First-principles data

Formula, Space group, Case, Functional, Mean atomic volume [Å³ per atom]
SrTaNO₂, Pmc2₁, under uniaxial strain of +2% in the [010] direction, hybrid DFT (HSE06), 13